DFT results

| Crystal | Case | Theory | Remark | Ru 3d5/2 core-level shift with respect to the substrate line [eV] | Ru 3d5/2 BE shift from the substrate line (initial-state part only) [eV] | Final-state (screening) contribution to the Ru 3d5/2 binding energy shift from the substrate line [eV] |
|---|---|---|---|---|---|---|
| clean RuAl(110) surface | Ru atom (bonded to 6 C, and to Al of the surface) of intact adsorbed (benzene)(1,3-cyclohexadiene)ruthenium, adsorbed at an areal density of 1.00/nm² | r2SCAN ΔSCF on r2SCAN+rVV10 geometries | its lab check passed, but had no case like this; partly dissociated, with a bond stretched by over 18%; at best metastable, as a reacted form is lower; less sure for a transition metal in a compound | 1.43 | 1.29 | 0.14 |